DFT results

compound, symmetry, case, theory, remark, result
a-SiO2 (4.1 OH/nm²), -, "tetraisopropoxohafnium adsorbed on a full inhibitor layer of (dimethylamino)trimethylsilane (bound by SiMe3(NMe2) + H* → SiC3H9* + C2H7N; 2.8 per nm²), less one molecule per cell,, 1.45 nm² cell", transition-state theory on HSE06-D3(BJ)//r2SCAN+rVV10, not checked against measurements; crowded by its periodic images; one patch of a glass that a learned potential made; the slab has a lower form; with estimated vibrations, Arrhenius activation energy of molecular desorption at 250 °C 0.84 eV; log10 of the molecular desorption rate constant in s⁻¹ at 150 °C 9.8; log10 of the molecular desorption rate constant in s⁻¹ at 250 °C 11.7; log10 of the molecular desorption rate constant in s⁻¹ at 350 °C 13.0
scandium monogermanide (ScGe), "Cmcm, #63", "(110) top surface, current in that plane and perpendicular to [001], single crystal with fully diffuse surfaces", r2SCAN + a Boltzmann size-effect model, not checked against measurements; its bulk resistivity comes from a calculation that missed its lab check, square-wire resistivity at 295 K and 5 nm linewidth 125 μΩ·cm; square-wire resistivity at 295 K and 10 nm linewidth 78.7 μΩ·cm; square-wire resistivity at 295 K and 20 nm linewidth 56.3 μΩ·cm
gaseous TiCl2(NEt2), -, name: dichloro(diethylamido)titanium, binary-encounter-Bethe (BEB) theory on Hartree-Fock orbitals with an ωB97M-V threshold, not checked against measurements; Hartree-Fock's electronic state may differ from DFT's, electron-impact TICS at 8 eV 0.0158 Å²; electron-impact TICS at 10 eV 0.215 Å²; electron-impact TICS at 12 eV 0.494 Å²; electron-impact TICS at 15 eV 2.38 Å²; electron-impact TICS at 20 eV 7.21 Å²; electron-impact TICS at 30 eV 14.2 Å²
solution-phase reaction HF + Zr(OH)3(NHZrF3) → ZrF4 + Zr(OH)3(NH2) (solvent: water), -, "undissociated molecules at 1 mol/L in pure water, no explicit solvent", LC-ωPBE-D3(BJ)/SMD//B3LYP-D4, checked against only a few measurements; the continuum hydrates HF too weakly, ΔG of reaction (25 °C) -112.2 kJ mol⁻¹